Computed values

Calculations on the LaSc2Ni(110) surface (space group P4/mmm) (9.2 Å slab) with DFT-HSE06 (remark: doubtful: it includes the strain energy of another functional's geometry) yield an E_surf of 0.9 J m-2.
With DFT-HSE06, we obtain for the MgIn6Sn2(11-20) surface (space group P-3m1) (7.8 Å slab) (remark: doubtful: it includes the strain energy of another functional's geometry) an E_surf of 0.3 J m-2.
Calculations on the zircon-type CeSiO4(110) surface (9.9 Å slab) with DFT-PBEsol yield an E_surf of 1.0 J m-2.
Calculations on the (001) surface of Ag3Te2 (space group P-421m) (5.1 Å film) with DFT-HSE06 (remark: doubtful: it includes the strain energy of another functional's geometry) yield an E_surf of 0.2 J m-2.
Calculations on the (0001) surface of Co3Pd (space group P63/mmc) (8.2 Å film) with HISS (remark: doubtful: it includes the strain energy of another functional's geometry) yield an E_surf of 0.9 J m-2.
With BEEF-vdW, we obtain for the BaRhBiO6(11-20) surface (space group P312) (5.4 Å slab) (remark: doubtful: it includes the strain energy of another functional's geometry) an E_surf of 0.6 J m-2.
Calculations on the (001) surface of HfSeTe (space group F-43m) (10.9 Å film) with DFT (LDA) (remark: doubtful: it includes the strain energy of another functional's geometry) yield an E_surf of 0.5 J m-2.
Calculations on the (11-20) surface of LiBa2AgP2 (space group P-6m2) (11.1 Å film) with WC (remark: doubtful: it includes the strain energy of another functional's geometry) yield an E_surf of 0.8 J m-2.
Calculations on the (110) surface of Hf5Rh4Cu (space group P4/mmm) (9.2 Å film) with DFT-r2SCAN yield an E_surf of 1.7 J m-2.
Calculations on the Ni5Al(010) surface (space group Pmmn) (11.1 Å slab) with TM (remark: doubtful: it includes the strain energy of another functional's geometry) yield an E_surf of 3.0 J m-2.
With DFT-PBEsol, we obtain for the Sc3AuIn2(101) surface (space group P4/mmm) (12.7 Å slab) an E_surf of 1.4 J m-2.
With WC, we obtain for the (10-10) surface of Ti3Co2Cu3 (space group P-62m) (11.2 Å film) (remark: doubtful: it includes the strain energy of another functional's geometry) an E_surf of 2.9 J m-2.
Calculations on the MoFePtNi(100) surface (space group I-4m2) (7.2 Å slab) with BEEF-vdW (remark: doubtful: it includes the strain energy of another functional's geometry) yield an E_surf of 2.4 J m-2.
With DFT-PBEsol, we obtain for the Eu2CN2Cl2(100) surface (space group C2/m) (9.4 Å slab) an E_surf of 0.7 J m-2.
With GAM, we obtain for the Cs2NiPo2(010) surface (space group Immm) (12.6 Å slab) (remark: doubtful: it includes the strain energy of another functional's geometry) an E_surf of 0.3 J m-2.
Calculations on the Ni2AuAgSn4(010) surface (space group C2/m) (10.2 Å slab) with r²SCAN+rVV10 yield an E_surf of 1.2 J m-2.
With MACE-MPA-0 (machine-learned potential), we obtain for the (100) surface of Sc2Ti2Sn2O (space group I4/mmm) (8.2 Å film) an E_surf of 1.2 J m-2.
Calculations on the TiGeO4(100) surface (space group I-4m2) (9.3 Å slab) with MACE-MPA-0 (machine-learned potential) yield an E_surf of 0.8 J m-2.
With DFT-PBEsol, we obtain for the ScRuIn(110) surface (space group I4mm) (7.1 Å slab) an E_surf of 1.6 J m-2.
With r²SCAN+rVV10, we obtain for the half-Heusler VRuSb(110) surface (6.3 Å slab) an E_surf of 2.1 J m-2.
With DFT-r2SCAN, we obtain for the (11-20) surface of Sr2Ca4La (space group P3m1) (7.8 Å film) an E_surf of 0.5 J m-2.
With DFT-r2SCAN, we obtain for the In5P2As3(100) surface (space group C2) (19.0 Å slab) an E_surf of 0.9 J m-2.
Calculations on the (11-20) surface of AuIn4Sb (space group R-3m) (9.2 Å film) with OFR2 (remark: doubtful: it includes the strain energy of another functional's geometry) yield an E_surf of 0.5 J m-2.
Calculations on the Ca3Pt4Si2(010) surface (space group C2/m) (4.2 Å slab) with DFT-PBEsol yield an E_surf of 1.2 J m-2.